Calculations on trigonal AgCuTi (P3m1, No. 156) with DFT (PBEsol) yield a bulk modulus of 126 GPa.